Calculated properties

bare Ru(0001), reaction C6H18NSi2* + H2 → SiMe3(NHSiMe3) + H* at a full inhibitor layer of hexamethyldisilazane (bound by SiMe3(NHSiMe3) → Si2C6H18N* + ½ H2; 1.9 per nm²), 1.57 nm² cell, gas at 10 Pa by transition-state theory on optB88-vdW//r²SCAN+rVV10 (remark: r2SCAN+rVV10 missed its lab check on layers' densities and losses; a barrierless path may exist; a higher saddle may lie on the way) -> log10(k_rev/s⁻¹) at 250 °C 5.4, log10 of the reactive sticking coefficient at 250 °C -4.9
clean TiN(100), reaction [C4H9S]* + RuCpEt(CO)2 → [C4H9S]Ru(C5H5)Et(CO)* + CO (RuCpEt(CO)2 = dicarbonyl(cyclopentadienyl)(ethyl)ruthenium) at a full inhibitor layer of butanethiol (bound by BuSH → C4H9S* + ½ H2; 5.6 per nm²), less one molecule per cell,, 1.78 nm² periodic slab, gas held at 10 Pa by transition-state theory on r²SCAN+rVV10 (remark: not checked against measurements; a higher saddle may lie on the way; from a constrained structure, not a true saddle; its electronic state is in doubt; other bonds change too; the reference layer relaxed to a lower form; with estimated vibrations) -> log10(k_rev/s⁻¹) at 250 °C 2.7
clean W(110), reaction Hf(MeCp)2Me2 → C14H19Hf* + H* (by C-H scission; Hf(MeCp)2Me2 = dimethylbis(methylcyclopentadienyl)hafnium) at a full inhibitor layer of acetic acid (bound by AcOH → C2H3O2* + ½ H2; 7.4 per nm²), less one molecule per cell,, 1.48 nm² periodic slab, gas held at 10 Pa by transition-state theory on optB88-vdW//r²SCAN+rVV10 (remark: not checked against measurements; a product has no bond to the surface, and might desorb; with estimated vibrations) -> log10(k_rev/s⁻¹) at 250 °C -0.7
amorphous HfO2 with 6.7 OH/nm², reaction HfCl4 → HfCl3* + Cl* at a full inhibitor layer of butanoic acid (bound by nPrCOOH + OH* → C4H7O2* + H2O; 5.0 per nm²), 1.19 nm² periodic slab, gas held at 10 Pa by transition-state theory on ωB97M-V//r²SCAN+rVV10 (remark: not checked against measurements; from a constrained structure, not a true saddle; in the adsorbed product the ligand only bridges to the surface; one patch of a glass that a learned potential made; other bonds change too; the inhibitors move aside, over an unknown barrier; the top may be a constrained point on the way into the layer; the top of the way in, as none of the reaction's own was located; with estimated vibrations) -> log10(k_rev/s⁻¹) at 250 °C -0.7
clean Cu(111), reaction Ta(NMe2)5 → Ta(NMe2)4* + NMe2* (Ta(NMe2)5 = pentakis(dimethylamido)tantalum) at a full inhibitor layer of aniline (bound by aniline → C6H6N* + ½ H2; 5.4 per nm²), 1.48 nm² periodic slab, gas held at 10 Pa by transition-state theory on optB88-vdW//r²SCAN+rVV10 (remark: not checked against measurements; a higher saddle may lie on the way; a product has no bond to the surface, and might desorb; a surface atom is drawn up, over an unknown barrier; an unconfirmed saddle; with estimated vibrations) -> log10(k_rev/s⁻¹) at 250 °C 10.1
clean Mo(110), reaction MoF6 → MoF6* (between the inhibitors) at a full inhibitor layer of trimethoxy(propyl)silane (bound by Si(nPr)(OMe)3 → SiC5H13O2* + CH2O* + ½ H2; 2.0 per nm²), 1.54 nm² periodic slab, gas held at 10 Pa by transition-state theory on rev-vdW-DF2//r²SCAN+rVV10 (remark: not checked against measurements; from a constrained structure, not a true saddle; other bonds change too; the top may be a constrained point on the way into the layer; with estimated vibrations) -> log10(k_rev/s⁻¹) at 400 °C -1.4